First-principles data

Task: estimate the PBEsol result for BiCaBaSbO6 (R3).
Answer: volume 14.8 Å³ per atom

Experimentally, AlN (point group 6mm, P63mc) at ambient pressure has a density of 3.26 g/cm³. Experimentally, AlN (zincblende, F-43m) at ambient pressure has a = 4.38 Å.
Task: estimate the r2SCAN result for AlN (F-43m) (at 16 GPa).
Answer: lattice constant a 4.272 Å, density 3.493 g/cm³, mean distance to the nearest neighbour 1.850 Å, shortest distance from N to its first shell of neighbours 1.850 Å, longest distance from N to its first shell of neighbours 1.850 Å and change in volume -6.413 %

Task: estimate the DSH result for Sn4S2TeSe (Pm).
Answer: theoretical band gap 0.75 eV

Q: What does PET-OMat-S+D3(BJ) (machine-learned potential) give for orthorhombic silicon disulfide (Ibam) (uniaxially strained by -1.5% along [100])?
A: The energy relative to the unstrained cell is 0.383 meV/atom and the uniaxial stress, positive in tension is -0.256 GPa.

Q: What does N12 give for D022 Ni3Ta (I4/mmm)?
A: The density of states within about 0.2 eV of the Fermi level is 0.358 states/eV per atom and the mean Fermi velocity is 4.604 10⁵ m/s.

Task: estimate the MACE-MPA-0 (machine-learned potential) result for RuTi2Zr2 (R-3m).
Answer: volume 18.3 Å³ per atom

Q: What does PBEsol give for HgNa2Cs2Sb2 (R-3m) (cell parameters taken from Cs2Na2HgAs2)?
A: The lowest optical phonon at the zone centre (negative if imaginary) is 26.38 cm⁻¹.

Q: What does r2SCAN give for Bi2Pt2Pd (R-3m) (under biaxial strain of +1% in the (0001) plane)?
A: The strain normal to the (0001) plane is -1.099 %.

Q: What does rigid-ion Morse (force field) give for Mg6GeO8 (Fm-3m) (-3% biaxial strain in the (001) plane)?
A: The energy relative to the unstrained cell is 16.89 meV/atom and the mean in-plane stress, positive in tension is -9.505 GPa.

Task: estimate the PBEsol on HSE06 bands + spin-orbit coupling result for CuPt-type AlInP2 (pressurized to 4 GPa) (remark: doubtful).
Answer: hole mobility at 300 K (along c) 70.79 cm²/(V s)

Task: estimate the r2SCAN result for InAg3 (P-6m2) (remark: doubtful).
Answer: mean Fermi velocity 11.64 10⁵ m/s

In the lab, unstrained MgRb2F4 (K2NiF4 type, I4/mmm) shows a = 4.055, c = 13.79 Å.
Task: estimate the HSE06 result for K2NiF4-type MgRb2F4 (I4/mmm) (uniaxially strained by +1% along [100]).
Answer: lattice constant c 13.87 Å, density 3.869 g/cm³, mean distance to the nearest neighbour 2.265 Å, shortest distance from Mg to its first shell of neighbours 1.994 Å, longest distance from Mg to its first shell of neighbours 2.062 Å and mean transverse strain -0.260 %

Q: What does LDA give for Zr3HfO8 (I-42m)?
A: The theoretical smallest direct gap is 4.128 eV.

Q: What does PBEsol give for GaBAsSb (I2_12_12_1)?
A: The longitudinal speed of sound in a polycrystal is 5.292 km/s, the transverse speed of sound in a polycrystal is 3.181 km/s and the elastic Debye temperature is 386.0 K.

Q: What does HSE06 give for Zn2AuY3 (P4/mmm)?
A: The volume is 23.1 Å³ per atom.

Task: estimate the BLYP result for Nb2MgSi2 (P4/mbm).
Answer: energy of formation -0.28 eV per atom